Calculations on the etch step (*O)3Ti(OH) + HCl(g) → (*O)3TiCl + H2O(g) (HCl replacing OH; Ti in place of the reacting Si atom) on (101) surface of α-cristobalite SiO2 with a single-silanol density of 4.9 nm⁻² (lateral cell size: 1.63 nm²) with HSE06-D3(BJ)//r2SCAN+rVV10 yield a theoretical gap of the thin slab with its surface states (before the step) of 6.40 eV, a highest occupied level of the slab (before the step, relative to vacuum) of -9.17 eV, a lowest unoccupied level of the slab (before the step, relative to vacuum) of -2.77 eV, a theoretical gap of the thin slab with its surface states (after the step, with any gaseous product gone) of 5.95 eV, a highest occupied level of the slab (after the step, with any gaseous product gone, relative to vacuum) of -9.14 eV and a lowest unoccupied level of the slab (after the step, with any gaseous product gone, relative to vacuum) of -3.20 eV.

Calculations on an ordered monolayer of the alkyne C10H18 (Si-H* + R-C≡CH → Si-CH=CHR*, R = octyl) on H–Si(111) (one H on each surface Si) (molecules packed at 5.21 per nm², 2 to a cell) with rev-vdW-DF2 (remark: this kind of calculation missed its lab check; such changes were mostly too negative) yield a change in work function on coating (the step in the vacuum level, with no band bending) of -1.14 eV.

Calculations on AlH2(N(CH3)2) adsorbed on Al-terminated γ-TiAl(110) with r2SCAN+rVV10//rev-vdW-DF2 (remark: the same calculation in rev-vdW-DF2 missed its lab check on binding energies; the slab's lower magnetic state isn't used) yield a harmonic free energy of adsorption at 10 Pa (200 °C) of -1.15 eV, a harmonic free energy of adsorption at 10 Pa (300 °C) of -0.87 eV and a harmonic free energy of adsorption at 10 Pa (400 °C) of -0.60 eV.

Calculations on the asymmetrical 37° grain boundary (-1 -1 2 1)/(-1 1 0 0) of hcp Ru with PBEsol (remark: not checked against measurements) yield a grain boundary energy of 2.43 J/m².

Calculations on an O atom (bonded to 2 In and 2 Ga; 3.98 Å from the defect) at interstitial H (charge -1; as H on metal; nearest metals Ga at 1.8 Å, In at 2.0 Å, Ga at 2.9 Å, In at 2.9 Å and In at 3.0 Å) in a-InGaZnO4 with r2SCAN (remark: such values missed their lab check; a learned potential made the glass; usually not the lowest form at this charge; the sign means little, as η is near 1) yield a quadrupole coupling C_Q of ¹⁷O of 2.65 MHz and a field-gradient asymmetry η of 0.94.

With HSE06 ΔSCF on r2SCAN geometries, we obtain for Ti on B's site in cubic BAs (F-43m) (charge +1, atom: B with 4 As at 2.07 to 2.11 Å and 1 Ti at 2.70 Å, 2.7 Å from the defect) (remark: such values missed their lab check, which had only other elements) a core-level B 1s binding-energy shift (relative to the perfect crystal) of 0.61 eV.

Calculations on a Sc_Si center in β-N4Si3 (P6_3/m) (charge state -1) with r2SCAN yield a distance from Sc to N (the 3 nearest N) of 1.99 Å, a stretching force constant between Sc and N (the 3 nearest N) of 14.1 eV/Å², a distance from Sc to N (the 4th nearest N) of 2.01 Å and a stretching force constant between Sc and N (the 4th nearest N) of 12.7 eV/Å².

With PBEsol ΔSCF on r2SCAN+rVV10 geometries, we obtain for a Cl atom (bonded to Ir of the surface) of reacted SiH2Cl2 (split into ClHSi (on Ir and O), OH (with O from the slab, with no bond to the surface) and Cl (on Ir)) on Ir(111), with a quarter layer of O in fcc hollows (2×2) (coverage 0.98 per nm²) (remark: its lab check passed, but had no case like this; other products may be lower) a core-level Cl 2p3/2 binding energy (from the Fermi level, calibrated to one measured line) of 197.34 eV.

With HSE06-D3(BJ)//r2SCAN+rVV10, we obtain for the reaction Ga(hfac)2* + F* + Hhfac(g) → Ga(hfac)3* + HF(g) at a top Ga atom (originally bonded to 5 F) on amorphous GaF3 (1.39 nm² cell) (remark: not checked against measurements; a state may be metastable; crowded by its periodic images; one site of one small amorphous model) a reaction energy of the ligand's uptake of 1.07 eV.

With rev-vdW-DF2, we obtain for the reaction CHC* + O* → C2* + OH* on Cu(111) (remark: not checked against measurements) a reaction energy (each species adsorbed separately) of -0.01 eV.

With HSE06 ΔSCF on r2SCAN geometries, we obtain for a vacancy of O in monoclinic HfO2 (P21/c) (charge +2, on the O site with 3 Hf at 2.04 to 2.14 Å, atom: Hf with 6 O at 2.02 to 2.19 Å, 2.3 Å from the defect) (remark: such values missed their lab check, which had only other elements; the frozen core may make Hf's shifts 10 to 20% too large) a core-level Hf 4f binding-energy shift (relative to the perfect crystal) of 0.64 eV.

With r2SCAN + SOC + Boltzmann transport with a constant mean free path, we obtain for hexagonal NiScSn (P-62m) (after r2SCAN structural relaxation) (remark: not checked against measurements) a transverse orbital magnetoresistance Δρ/ρ (averaged over three axes, with field times mean free path at 100 T nm) of 1.3 %, a transverse orbital magnetoresistance Δρ/ρ (averaged over three axes, with field times mean free path at 1000 T nm) of 53 %, a longitudinal orbital magnetoresistance Δρ/ρ (averaged over three axes, with field times mean free path at 100 T nm) of 0.57 % and a longitudinal orbital magnetoresistance Δρ/ρ (averaged over three axes, with field times mean free path at 1000 T nm) of 22 %.

With ωB97M(2)//PBE0-D3(BJ), we obtain for the gas-phase reaction Pt(C5Me5)2 → Pt(C5Me5) + C5Me5 (remark: not checked against measurements; far from the other functionals) a bond dissociation enthalpy at 298 K of 377.6 kJ/mol.

Calculations on the elementary step CH2C(O)CC(CH)O* + * → CH2C(O)CC(C)O* + H* on Mo(110) with harmonic transition-state theory on r2SCAN+rVV10//rev-vdW-DF2 (remark: the same calculation in rev-vdW-DF2 missed its lab check on barriers) yield a log10 of the forward rate constant in s⁻¹ (200 °C) of 4.4, a log10 of the forward rate constant in s⁻¹ (300 °C) of 5.8, a log10 of the forward rate constant in s⁻¹ (400 °C) of 6.9 and a log10 of the backward rate constant in s⁻¹ (300 °C, per site at unit coverages) of 1.6.

Calculations on the reaction O-H* + Hf(NMe2)4 → O-Hf(NMe2)3* + HNMe2 (Hf(NMe2)4 = tetrakis(dimethylamido)hafnium) at a full inhibitor layer of bis(dimethylamino)dimethylsilane (bound by SiMe2(NMe2)2 + H* → SiC4H12N* + C2H7N; 1.4 per nm²), less one molecule per cell, on Cu native-oxide surrogate, Cu2O(100) with 5.6 bridging OH per square nanometer (1.43 nm² periodic slab, gas held at 10 Pa) with transition-state theory on optB88-vdW//r2SCAN+rVV10 (remark: not checked against measurements; an unconfirmed saddle; the separated products may be too high; with estimated vibrations) yield a log10 of the net rate per site in s⁻¹, ignoring competing reactions (150 °C) of 4.1, a log10 of the net rate per site in s⁻¹, ignoring competing reactions (250 °C) of 4.1 and a log10 of the net rate per site in s⁻¹, ignoring competing reactions (350 °C) of 4.0.

Calculations on Si-O cleavage by aqueous HF/H3PO4 in a Si(OSiH3)2F-OSiH3 cluster representing SiO2 (explicit solvation by 3 extra waters, 1 molar etchant in preassociated form, associative channel) with r2SCAN-D4/SMD//B3LYP-D4 (remark: this method missed its lab check; the change with temperature is unreliable) yield a log10 of the Eyring rate per bond in s⁻¹ (80 °C, 1 mol/L of preassociated etchant) of 2.9 and a log10 of the Eyring rate per bond in s⁻¹ (160 °C, 1 mol/L of preassociated etchant) of 2.8.

With HSE06 ΔSCF on r2SCAN+rVV10 geometries, we obtain for an N atom (bonded to H, C and Si, and to Al of the surface; one of 2 alike) of intact adsorbed SiH2(NHtBu)2 on bare, unpassivated (0001) surface of the α polymorph of Al2O3 (areal coverage of 0.73 per square nanometer) (remark: not checked against measurements; partly dissociated, with a bond stretched by over 18%; a bond of the surface opens) a core-level N 1s binding-energy shift (relative to N bonded to H, C and Si in gaseous SiH2(NHtBu)2) of -0.06 eV.

Calculations on V_O–2H complex near the interface of a-HfO2 on a-InGa3Zn2O8 (in the amorphous HfO2, 0.2 Å away from interface 1) with HISS (remark: one site in one model; includes a wider rearrangement of the stack; a lower structure may be missing; the passivant doesn't stay bonded at the defect; not checked against measurements) yield a binding energy (positive if bound) relative to 2 free H atoms (Fermi level at the VBM of amorphous InGa3Zn2O8) of 12.17 eV, a binding energy (positive if bound) relative to 2 free H atoms (Fermi level at mid-gap of amorphous InGa3Zn2O8) of 8.36 eV and a binding energy (positive if bound) relative to 2 free H atoms (Fermi level at the CBM of amorphous InGa3Zn2O8) of 4.55 eV.

With LDA, we obtain for wurtzite AlN alloyed with Y at 8.33% of cation sites, where Y-containing and Y-free basal cation planes alternate (stress: 0, cell: Al44Y4N48, polarization switching: homogeneous, path: via layered hexagonal) a spontaneous polarization (half the charge switched along c) of 128.2 μC/cm².

With rev-vdW-DF2, we obtain for Zn in place of one Si atom 0.5 Å below the Si-terminated tetragonal MoSi2(112) surface a height of Zn above the clean surface's top atoms of -0.15 Å, a displacement of Zn from the lattice site of 0.32 Å, a distance from Zn to the nearest Si of 2.49 Å, a distance from Zn to the nearest Mo of 2.71 Å, a Bader charge of Zn of 0.10 e and a largest displacement of a host atom of 0.24 Å.

Calculations on the gas-phase dissociation GeCl2(py)⁻ → GeCl(py)⁻ + Cl (py: pyridine) with ωB97M-V//ωB97X-D3(BJ) (remark: not checked against measurements; spin-contaminated) yield a dissociation energy at 0 K of 4.29 eV.

With RPBE, we obtain for F interstitial at the coincidence-site-lattice interface between tetragonal WSi2(110) and Ti-terminated TiN(111) (one solute per 0.71 nm² of interface, lattice-matched at 4:9 surface cells with a 0.2° twist, mismatch strain of 1.2% and 0.4% taken up by TiN) (remark: the same calculation in r2SCAN missed its lab check; an idealized interface, with no sites tried inside the TiN; the conductor would break within itself first) a Rice-Wang change in the work of separation per solute atom (negative if embrittling) (solute on the WSi2 fracture surface) of -2.87 eV.

With PBE0-D3(BJ)/SMD//B3LYP-D4, we obtain for Si-Si scission by HF2⁻(aq) (Si model cluster: Si(SiH3)(OH)2-SiH3) (3 additional explicit water molecules, 1 M etchant, associative mechanism) (remark: this method missed its lab check; in ωB97M-V/SMD it lies below a neighboring minimum, so is no barrier from that side) a Gibbs energy of the third transition state relative to the separated reactants (H transfer, 25 °C) of 33.9 kJ/mol.

Calculations on the gas-phase dissociative ionization e⁻ + WCl5(OH) → WCl4(OH) + Cl⁺ + 2 e⁻ with PBE0-D3(BJ)//ωB97X-D3(BJ) (remark: not checked against measurements) yield a thermochemical threshold energy at 0 K of 15.13 eV.